Simulation summary

| formula | case | theory | remark | transition level above valence band of amorphous HfO2 (0/-1) [eV] |
|---|---|---|---|---|
| oxygen vacancy near the a-HfO2/a-SiO2 interface | 0.8 Å into the amorphous SiO2 from interface 1 | HSE06 | one site in one model; one charge is only metastable; this method missed its lab check | 6.57 |